Calculated properties

Calculations on an O atom (bonded to Mo) of intact adsorbed MoO2Cl2 on bare (111) surface of cubic bixbyite In$_2$O$_3$ (surface coverage 0.56 nm⁻²) with HSE06 ΔSCF on r2SCAN+rVV10 geometries (remark: not checked against measurements; at best metastable, as a reacted form is lower; less sure, as electrons probably drifted into a level that the hole pulls down) yield an O 1s XPS chemical shift referenced to the O atom bonded to Mo in the free MoO$_2$Cl$_2$ molecule of -1.71 eV.
Calculations on a recoiling As atom in InGaAs2 (CuAu-ordered zinc blende structure, bonded to 2 Ga and 2 In, 144-atom cell at 0 K, kicked about 3° off [111], 70° from pointing at a bonded neighbour, on a line that passes 2.2 Å from the As atom 3.3 Å ahead) with r2SCAN molecular dynamics yield a highest kinetic energy reached by any atom except the primary knock-on atom after a recoil of 6.91 eV of 1.7 eV, a highest kinetic energy reached by any atom except the primary knock-on atom after a recoil of 8.29 eV of 1.2 eV, a highest kinetic energy reached by any atom except the primary knock-on atom after a recoil of 9.09 eV of 0.5 eV and a highest kinetic energy reached by any atom except the primary knock-on atom after a recoil of 9.95 eV of 0.4 eV.
With r2SCAN ΔSCF on r2SCAN+rVV10 geometries, we obtain for an N atom (bonded to 3 H, and to Co of the surface) of intact adsorbed NH3 on clean Co(0001) surface (surface coverage 1.19 nm⁻²) a N 1s core-level binding energy (CLBE, Fermi-level reference, aligned to one measured peak) of 399.94 eV.
Calculations on gaseous WCl5(NMe3) (name: pentachloro(trimethylamine)tungsten) with ωB97M-V without VV10//ωB97X-D3(BJ) yield a μ of 5.85 D.
With r2SCAN+rVV10, we obtain for zb-AlN:Mg,V with Mg on 25% and V on 12.5% of cation sites (fully relaxed, single Al$_{30}$Mg$_{12}$V$_6$N$_{48}$ SQS) (remark: not checked against measurements) an energy referenced to the wurtzite polymorph of 62.8 meV per formula unit.
With harmonic transition-state theory on optB88-vdW//rev-vdW-DF2, we obtain for the reaction NiCp(NO)* → Ni(NO)* + (Cp)* on Ni-terminated δ-Ni2Si(100) (axes b < a < c) precovered with 13.4 Si per nm² (1.05 nm² cell) (remark: the same calculation in rev-vdW-DF2 missed its lab check on clean surfaces' barriers; the barrier may be too high, as the path starts above the reactants' lowest state; the surface itself rearranges; DFT didn't follow the whole path; may be too fast, as any rise to the separated fragments isn't counted) a log10 of the probability of reaction per surface impingement from the gas at 300 °C of 0.0.
Calculations on the gas-phase protolysis Pt(CH3)2(cod) + CH3CH2OH → Pt(CH3CH2O)(CH3)(cod) + CH4 (cod: 1,5-cyclooctadiene) with ωB97X-D3(BJ) yield an entropy of reaction at 298 K and 1 bar of -37.2 J/(mol K) and a ZPE correction to ΔH$_{rxn}$ of -1.8 kJ mol⁻¹.
Calculations on a surface Ti atom (bonded to 5 O, and to N of the adsorbate; 0.6 Å below the adsorbate-free surface's top heavy atom) beside intact adsorbed SiMe3(NMe2) on clean anatase TiO$_2$(101) surface (surface coverage 0.86 nm⁻²) with HSE06 ΔSCF on r2SCAN+rVV10 geometries (remark: its lab check passed, but had no case like this; its calibration, in a metal, may not carry over; less sure, as electrons probably drifted into a level that the hole pulls down; less sure for a transition metal in a compound) yield a BE(Ti 2p3/2) relative to E$_{vac}$ of the surface prior to adsorption (single-line experimental calibration) of 463.60 eV.
With harmonic transition-state theory on r2SCAN+rVV10//rev-vdW-DF2, we obtain for HCOOH* → COOH* + H* on Rh(211) precovered with 1.7 hfac nm⁻² (1.78 nm² cell, hfac: hexafluoroacetylacetonate) (remark: the same calculation in rev-vdW-DF2 missed its lab check on clean surfaces' barriers; the layer has a lower arrangement that the search missed; the search may have missed a lower arrangement of the layer; the saddle is mainly another motion than the bond's breaking; the slab's lower magnetic state isn't used) a log10 k$_{fwd}$ (s⁻¹) at 200 °C of 8.1, a log10 k$_{fwd}$ (s⁻¹) at 300 °C of 8.9, a log10 k$_{fwd}$ (s⁻¹) at 400 °C of 9.5 and a log10 of the site-normalized backward rate constant in s⁻¹ at unit coverages, 300 °C of 1.8.
With r2SCAN+rVV10, we obtain for the etch step COF2(g) → COF (on 1 N) + F (on 1 Si) (COF2 breaking its C-F bond) on bare β-Si3N4(10-10) (1.32 nm² cell) a ZPE(TS) − ZPE(adsorbed reactant) of -0.06 eV, a ZPE correction to the transition-state energy relative to the separated reactants of 0.00 eV, a ΔE$_{ZPE}$ of adsorption into the pre-reaction state of 0.07 eV and a ΔE$_{ZPE}$ for forming the product from the separated reactants of 0.03 eV.
Calculations on the overall reaction Ni(CH$_2$CHCH$_2$)$_2$(g) + 12 O$_3$(g) → Ni(s) + 6 CO$_2$(g) + 5 H$_2$(g) + 12 O$_2$(g) with ωB97M(2) with measured sublimation enthalpies (remark: the same calculation in ωB97M-V missed its lab check) yield a ΔH_298K for the reaction of -47.13 eV.
With one-shot HSE06 on r2SCAN+rVV10 orbitals and geometries, we obtain for an M-phase (P21/c) HfO$_2$ (001) film with 6 layers of metal ions and vacuum on both sides (2×1 cell, bare, 1 Mg_Hf + 1 V_O per 53 Å² cell, dopants in the second cation layer) (remark: not checked against measurements) an E$_{sol}$(Mg), rock-salt MgO consumed, monoclinic HfO$_2$ released of 0.971 eV per Mg.
Calculations on V_O near the a-SiO$_2$/β-Ga$_2$O$_3$($\bar{2}$01) interface (1.7 Å into the β-Ga2O3 from interface 1, total charge 0, reaction: the O vacancy + H2 → 2 H on its cations) with r2SCAN+rVV10 + transition-state theory with a kT/h prefactor (remark: one path at one site in one model; not checked against measurements) yield a base-10 logarithm of the reverse rate constant (s⁻¹) including zero-point energy at 125 °C of -11.4 and a base-10 logarithm of the reverse rate constant (s⁻¹) including zero-point energy at 400 °C of -1.2.
With r2SCAN+rVV10, we obtain for a C atom (in C2H3O2; bonded to 2 O and C) of reacted acetic acid (split into C2H3O2 (on La) and H (on O)) on hydroxylated hexagonal La2O3(0001), with 10.0 OH per nm² (coverage 0.83 per nm²) (remark: one of several forms of this termination; the surface is metastable, as it has a lower form; other products may be lower) a bond distance R(C–O) of 1.26 Å, a d_C-C of 1.51 Å and a height above the topmost non-hydrogen atom of the adsorbate-free surface of 1.3 Å.
Calculations on the encounter complex in the gas-phase protolytic reaction of MoOCl$_4$ with CH$_3$SH yielding MoO(CH$_3$S)Cl$_3$ and HCl (singlet state) with ωB97M-V//ωB97X-D3(BJ) (remark: not checked against measurements) yield a H$_{rel}$ (298 K, separated reactants as zero) of -50.6 kJ mol⁻¹.
Calculations on the reaction Si-H* + TaF5 → Si-TaF4* + HF (ligand exchange on a hydrogen-ended surface) on Si(100)-(2×1) with a monolayer of hydrogen (one H on every dimerized Si) (computational cell spanning 1.18 nm^2) with transition-state theory on HSE06-D3(BJ)//r2SCAN+rVV10 with a ωB97M-V cluster correction (remark: not checked against measurements) yield a log10 surface reaction rate constant (s⁻¹, from the adsorbed state, 300 °C) of -3.3 and a log10 surface reaction rate constant (s⁻¹, from the adsorbed state, 400 °C) of -0.8.
With ωB97M-V/C-PCM//B3LYP-D4, we obtain for the cleavage of the Si-N bond in Si(OH)F$_2$-NHSiH$_3$ (Si3N4 cluster model) by aqueous HF in the presence of HCl (associative reaction path, 1 M etchant as a preformed complex, 3 added explicit waters) (remark: this method missed its lab check; the change with temperature is unreliable; ωB97M-V's Si-N barriers are far below those from measured etch rates) a log10 of the Eyring rate constant per bond (s⁻¹) at 80 °C and 1 M preassociated etchant of 5.9.
Calculations on an I atom occupying a S lattice site (I$_\text{S}$) in stibnite (Sb$_2$S$_3$) (Wyckoff 4c, CN = 3 (Sb), d$_{avg}$ = 2.63 Å) with hybrid DFT (HSE06) (remark: this method missed its lab check) yield a maximum stable charge state of 1 e and a lowest charge state that is stable of -1 e.
With binary-encounter-Bethe (BEB) theory on G0W0 levels//ωB97X-D3(BJ), we obtain for gaseous AlCl(OiPr) (name: chloro(isopropoxo)aluminium) (remark: not checked against measurements) a total EI cross section (10 eV) of 0.176 Å², a total EI cross section (12 eV) of 0.633 Å², a total EI cross section (15 eV) of 2.47 Å², a total EI cross section (20 eV) of 6.39 Å², a total EI cross section (30 eV) of 11.8 Å² and a total EI cross section (50 eV) of 16.0 Å².
Calculations on the reaction HI* → H* + I* on Al-terminated γ-TiAl(110) precovered with 7.3 I per nm² (periodic surface cell of 1.37 square nanometres) with r2SCAN+rVV10//rev-vdW-DF2 (remark: the same calculation in rev-vdW-DF2 missed its lab check on clean surfaces' barriers; the layer has a lower arrangement that the search missed; the surface itself rearranges; counts from the reactant's rearranged layer; the search may have missed a lower arrangement of the layer; may include a further rebuilding of the surface; the clean surface's value is doubtful; the slab's lower magnetic state isn't used) yield a transition-state energy relative to that on the clean surface, both referenced to the gas phase of 0.40 eV.
With RPBE on rescaled r2SCAN geometries, we obtain for a suspended 2.04 nm diameter [010]-oriented nanowire of NiSi (Pnma) (92 atoms/cell, cell formula Ni$_{46}$Si$_{46}$, 300 K, I ∥ wire axis) (remark: not checked against measurements) a conductance in the ballistic limit (Fermi energy shifted by -0.2 eV) of 19.7 G₀, a conductance in the ballistic limit (Fermi energy shifted by -0.1 eV) of 19.3 G₀, a conductance in the ballistic limit (Fermi energy shifted by +0.1 eV) of 18.3 G₀ and a conductance in the ballistic limit (Fermi energy shifted by +0.2 eV) of 18.4 G₀.
Calculations on a Co atom occupying a Hf lattice site (Co$_\text{Hf}$) in ordered Hf$_{0.5}$Zr$_{0.5}$O$_2$ (Pc) (polar orthorhombic phase, Hf and Zr in alternate (001) planes, charge -1, spin 2, about C1 symmetry, nucleus: O with 1 Co at 2.01 Å, 1 Hf at 2.02 Å and 1 Zr at 2.13 Å, 2.01 Å from the atom with the most spin) with PBEsol on HSE06 geometries yield a Fermi contact hyperfine coupling a$_{iso}$ of ¹⁷O of -14.4 MHz, an anisotropic ¹⁷O hyperfine coupling constant b (A∥ = a + 2b) of -3.82 MHz, a C$_Q$(¹⁷O) of -2.09 MHz and an atomic spin population (Voronoi partitioning) of 0.148 electrons.
With hybrid DFT (HSE06), we obtain for the C–Mg complex (C$_\text{O}$–Mg$_\text{Ga}$) in β-Ga$_2$O$_3$ (C2/m) (charge 0, spin 1/2, on the O site with 3 Ga at a mean 1.91 Å and the Ga site with 6 O at a mean 2.00 Å, about C1 symmetry, nucleus: Ga with 3 O at 1.83 to 1.89 Å and 1 C at 1.93 Å, 1.93 Å from the atom with the most spin) (remark: the isotropic part lacks core polarization) a Fermi contact term for ⁶⁹Ga of -100 MHz and a dipolar hyperfine coupling T(⁶⁹Ga) (A∥ = A$_{iso}$ + 2T) of 9.64 MHz.
Calculations on an Y atom occupying a Ga lattice site (Y$_\text{Ga}$) in GaP (charge 0, atom: P with 3 Ga at 2.34 Å and 1 Y at 2.63 Å, 2.6 Å from the defect) with DFT (r2SCAN) yield a ground-state Bader charge of P of -1.06 e and a change in P Bader charge relative to the perfect crystal of -0.26 e.
With DFT (LDA), we obtain for RP-phase Sr$_5$Zr$_4$O$_{13}$ (Cmc2_1, fully optimized at zero pressure, axes referred to the Ruddlesden-Popper aristotype, a ≤ b) (remark: not checked against measurements) a ⟨B–X–B⟩ angle (B = octahedral cation, X = bridging anion) of 154.8 deg and a max(abs(α − 90°), abs(β − 90°), abs(γ − 90°)) of 0.4 deg.
Calculations on N on S's site in 2H-WS2 (P63/mmc) (2H polytype, at the measured lattice, charge -1, C3v symmetry, local vibrational mode: the 3rd highest of 3, mostly of atoms other than the defect's N, in a phonon gap) with hybrid DFT (HSE06) (remark: its lab check passed, but had no case like this) yield a ν$_{harm}$ of 207 cm⁻¹.
With DFT (r2SCAN), we obtain for an O atom (bonded to 3 In at 2.03 to 2.08 Å) in indium gallium oxide (amorphous, 3 In per 1 Ga) (melt-quench model no. 8, without defects) (remark: such values missed their lab check; a learned potential made the glass) a ¹⁷O quadrupole coupling constant (C_Q) of 6.38 MHz and an asymmetry parameter η of the electric field gradient tensor of 0.17.
With transition-state theory on rev-vdW-DF2 on r2SCAN+rVV10 geometries, we obtain for one Kr atom in a-LaAlO$_3$ (remark: not checked against measurements; a learned potential made the glass; uncertain by an order of magnitude or more; a real film may be far more permeable; in some cells a lower path may be missing, or what the saddle joins is unconfirmed, or the barrier is only a lower bound for its path) a log10 of the permeation coefficient in mol/(m·s·Pa) (low-pressure limit, 25 °C, median of 5 cells) of -87.2, a log10 of the permeation coefficient in mol/(m·s·Pa) (low-pressure limit, 200 °C, median of 5 cells) of -60.4 and a log10 of the permeation coefficient in mol/(m·s·Pa) (low-pressure limit, 400 °C, median of 5 cells) of -46.8.
Calculations on the Mn–Sn complex (Mn$_\text{Ga}$–Sn$_\text{Ga}$) in GaN (charge 0, spin 5/2, about C1 symmetry, nucleus: Mn with 4 N at 2.05 to 2.09 Å, part of the defect and with the most spin) with hybrid DFT (HSE06) yield an atomic spin population (Voronoi partitioning) of 4.559 electrons, a l = 0 projected spin population in the atom's PAW sphere of 0.028 electrons, a p contribution to the site's PAW-sphere spin magnetisation of 0.072 electrons and a d-projected spin magnetization within the atom's PAW sphere of 4.294 electrons.
With r2SCAN+rVV10, we obtain for the reaction NH3(g) + CH3* → NH2* + CH4(g) (exchange with a surface group; the molecule's H atom bonds to the surface group's C atom, and the rest of the molecule stays on the surface) at a surface Ga atom on otherwise clean (10$\bar{1}$0)-oriented In$_{0.25}$Ga$_{0.75}$N surface (co-adsorbed H on an adjacent N, slab supercell with 1.39 nm² surface area per side) (remark: one random arrangement of the alloy) a ZPE(adsorbed state before reaction) − ZPE(separated reactants) of 0.13 eV and a ZPE contribution to the overall reaction energy, with reactants and products both at infinite separation of 0.00 eV.
Calculations on the reaction MoH2Cp2(g) + 2 SiH4(g) → MoSi2(s) + CpH(g) + 3/2 C2H4(g) + C2H2(g) + 3 H2(g) with ωB97M(2) with measured sublimation enthalpies and rev-vdW-DF2's formation energy of the solid (remark: the same calculation in ωB97M-V missed its lab check) yield a ΔH_298K for the reaction of 0.34 eV.
Calculations on gaseous HfCp2H (name: bis(cyclopentadienyl)hydridohafnium) with binary-encounter-Bethe (BEB) theory on G0W0 levels//ωB97X-D3(BJ) (remark: not checked against measurements) yield a total EI cross section (50 eV) of 29.5 Å², a total EI cross section (70 eV) of 30.4 Å², a total EI cross section (100 eV) of 29.1 Å², a total EI cross section (200 eV) of 22.6 Å², a total EI cross section (500 eV) of 13.0 Å² and a total EI cross section (1000 eV) of 7.86 Å².